gas-phase dissociation InH3(NHMe2) → InH2(NHMe2) + H by ωB97M-V//ωB97X-D3(BJ) (remark: not checked against measurements) → BDE(0 K) 3.21 eV